crystal & space group & system & functional & remark & E$_{f}$ [eV atom⁻¹] \\
\hline
ordered In$_{0.5}$Ga$_{0.5}$P$_{0.5}$Sb$_{0.5}$ & P3m1 & - & LAK & doubtful: it includes the strain energy of another functional's geometry & -0.18 \\
SnS2 & - & sheet & r2SCAN+D3(BJ) & - & -0.53 \\
Ti2AgCu & P4mm & - & PBE & - & -0.08 \\
Fe2CoNiB4 & Pmc21 & 2 + 2 superlattice & PBEsol & - & -0.44 \\